Calculated properties

PuCu5Al7 in No. 44 by DFT (r2SCAN) -> average energy of a set of vacancies 1.20 eV
LaMgGa in No. 189 by HSEsol -> average energy of a set of vacancies 2.03 eV
ScCoAl in No. 63 by DFT (r2SCAN) -> average energy of a set of vacancies 2.09 eV
FeGa4Al in No. 140 by DFT (r2SCAN) -> average energy of a set of vacancies 0.91 eV
C15 ZrCo2 in Fd-3m by DFT (r2SCAN) -> average energy of a set of vacancies 1.84 eV
CsAu3Si2 in No. 59 by DFT (r2SCAN) -> average energy of a set of vacancies 1.04 eV
G-phase Hf6Ni16Si7 by DFT (r2SCAN) -> average energy of a set of vacancies 1.94 eV
NiOsSb4 in C2/m by r²SCAN+rVV10 -> average energy of a set of vacancies 2.28 eV
Cu5Al3 in Cmmm by DFT (r2SCAN) -> average energy of a set of vacancies 0.40 eV
YCuSi in No. 194 by DFT (PBEsol) -> average energy of a set of vacancies 2.14 eV
Pr2MgSi2 in No. 127 by DFT (r2SCAN) -> average energy of a set of vacancies 2.15 eV
Ca5Rh in No. 62 by r²SCAN+rVV10 -> average energy of a set of vacancies 1.01 eV